{"compound": "Hf3SbN3", "space_group": "C2/m", "method": "r2SCAN", "cell volume per atom [A^3/atom]": 16.6}